Hg₁₁O₄I₂BrCl (space group P1) was studied in HSE06, where its calculated electronic band gap equals 2.05 eV. TiNb₂Se₆ (space group P3̄m1) was studied in r²SCAN+rVV10, where its calculated electronic band gap equals 0.00 eV. Nb₃WC₄ (space group Pm3̄m) was studied in r²SCAN+rVV10, where its calculated electronic band gap equals 0.00 eV. KLiBaSrH6 (space group F-43m) was studied in DD-RSH-CAM with spin-orbit coupling, where its calculated electronic band gap equals 4.26 eV. MgC₂ (space group P4₂/mnm) was studied in HSE06, where its calculated electronic band gap equals 3.77 eV. BaCa7Ta16O48 (space group Cm) (no spin) was studied in r²SCANh, where its calculated electronic band gap equals 3.88 eV. Within HSE06, Zr₂SnO₆ (space group P4₂/mnm) is found to have a calculated electronic band gap of 4.38 eV. KGaSiSe4 (space group I222) was studied in HSE06, where its calculated electronic band gap equals 2.93 eV. La₂FeIr₂ (space group C2/c) was studied in r²SCAN, where its calculated electronic band gap equals 0.00 eV. BHS (space group R3m) was studied in HSE06, where its calculated electronic band gap equals 4.90 eV. CuInGeSe₄ (space group I4̄) was studied in HSE06, where its calculated electronic band gap equals 1.74 eV. Experiment gives CuInGeSe4 (tetragonal) a band gap of 1.23 eV. NaGdI₄ (space group P2/m) was studied in HSE06, where its calculated electronic band gap equals 3.42 eV.